Computed values

Task: estimate the r²SCAN result for Co2AgAl (P4/mmm) (same cell size and shape as Co2CuAl).
Answer: electronic density of states near the Fermi level (within about 0.2 eV) 0.702 states/eV per atom, avg. Fermi velocity vF 2.770 10⁵ m/s, electron spin polarization in an energy window around EF -66.36 % and maximum site-projected spin moment 1.280 μB

Task: estimate the mBEEF result for TaNi3 (Pmmn) (-1% uniaxial strain along [100]).
Answer: electronic density of states near the Fermi level (within about 0.2 eV) 0.597 states/eV per atom